Simulation summary

AuYb2 (No. 62) by r²SCAN -> bulk elastic modulus 50 GPa